Computed values

compound  space group  case  method  atomic volume [A^3/atom]
CaCu4In  F-43m, no. 216  -  HSE06  16.1
SiTe  Cmc21, no. 36  -  SCAN+rVV10  28.6
Sr3Al2As3P  C2  +2.4% uniaxial strain along [100]  r²SCAN  26.8
Cs2H2FCl3  Fmm2  -  ωB97X  27.6
BaAg2SnTe4  I222  -  optB88-vdW  35.4
Cd3Zn3S2Te4  P3m1, no. 156  -  GGA-PBEsol  27.8
La2Rh  R-3m, no. 166  (0001)-plane biaxial strain: -1.6%  optB88-vdW  32.4
Rb2SrCdAs2  P-4m2, no. 115  -  GGA-PBEsol  32.5